{"formula": "Mn-doped SiGe (F-43m, 6.25% of Si sites substituted, 1.5×10²¹ cm⁻³)", "case": "ordered alloy, periodically repeated neutral dopants, lattice constants fixed at the undoped r2SCAN values, no SOC", "xc": "LAK on r²SCAN geometries", "remark": "not checked against measurements; its carriers are neither clearly free nor bound", "energy of the L valley above the CBM (undoped) [eV]": 0.451}
{"formula": "AlSb (F-43m) at a substitutional S doping level of 5.4×10²⁰ cm⁻³ (Sb-site dopant fraction x = 3.12%)", "case": "periodic dopant array, charge state q = 0, cell fixed to the undoped r2SCAN+rVV10 lattice, no SOC", "xc": "DFT (r2SCAN)", "remark": "not checked against measurements; its carriers are neither clearly free nor bound", "energy of the L valley above the CBM (undoped) [eV]": 0.229, "Γ-valley energy relative to the conduction band minimum in the undoped host [eV]": 0.626}